First-principles data

According to PBEsol, ZnCdC<sub>2</sub>N<sub>4</sub> (R-3m) (1 + 1 superlattice) has an atomic volume of 11.8 Å³ per atom.